Computed values

InI (Cmcm), +1.6% uniaxial strain along [010] / r2SCAN / longest distance from I to its first shell of neighbours: 3.467 Å / mean transverse strain: -0.234 %
BiBr2CuI2 (P2/m), under an applied pressure of 3 GPa / PBE+D3(BJ) / longest distance from I to its first shell of neighbours: 3.025 Å / change in volume: -10.32 %
INi2P (Cm), ε_biax = +3.6% in the (001) plane / PBE / longest distance from I to its first shell of neighbours: 2.542 Å / strain normal to the (001) plane: -3.291 %
Cl3Cs2I3Pb2 (Pmm2) / PBE / longest distance from I to its first shell of neighbours: 3.302 Å
AuTe2I (Pmma), -2.4% biaxial strain in the (001) plane / r2SCAN / longest distance from I to its first shell of neighbours: 3.996 Å / strain normal to the (001) plane: 2.438 %
AsIW (Pm), ε_biax = -3% in the (001) plane / r2SCAN+D3(BJ) / longest distance from I to its first shell of neighbours: 2.836 Å / strain normal to the (001) plane: 1.347 %